[DFT-r2SCAN] Zr2AlSe (Cmcm): average volume per atom = 20 A^3/atom
[DFT-r2SCAN] Bi3InTa4O16 (P1): C44 = 45.6 GPa, C55 = 70.6 GPa, C66 = 75.1 GPa, C14 = 16.6 GPa, C15 = 10.1 GPa, C16 = 6.4 GPa
[r2SCAN+rVV10 shifted to the HSE06 gap] Sr4As2Se (Fd-3m): long-wavelength index of refraction = 2.29, clamped-ion dielectric permittivity ε(∞) = 5.23, real part of the complex refractive index at 589 nm = 2.54, E_onset (direct absorption, α = 1/μm) = 2.61 eV, theoretical optical absorption onset relative to Eg = 1.02 eV, E_onset (direct absorption, α = 10/μm) = 2.83 eV
[DFT-r2SCAN] Co2NiGa4 (I4/mmm): C11 = 211 GPa, C12 = 134 GPa, C13 = 121 GPa, C33 = 209 GPa, C44 = 99.3 GPa, C66 = 103 GPa
[DFT-r2SCAN] SrMgZn2 (P6_3/mmc): maximum ρλ over the transport axes = 22.0 ×10⁻¹⁶ Ω m²
[DFT-r2SCAN] Ba3Ga5 (Cmcm): Ba-5d N(EF) per eV per Ba atom = 0.45, Ga-4s N(EF) per eV per Ga atom = 0.023, Ga-4p N(EF) per eV per Ga atom = 0.38
[DFT-r2SCAN] Ba2Pd3AgGe4 (P-4m2) (remark: metallic, and in good metals electrons carry most of the heat): B/G = 2.68, longitudinal elastic wave velocity (vl) = 3.91 km s⁻¹, transverse wave speed cT = 1.95 km s⁻¹, average speed of sound = 2.19 km s⁻¹, θD = 235 K, minimum lattice thermal conductivity κ_min = 0.56 W/m-K
[DFT-HSE06] KCl5 (Cm): theoretical Eg (direct) = 3.74 eV, theoretical band gap including spin-orbit coupling = 3.65 eV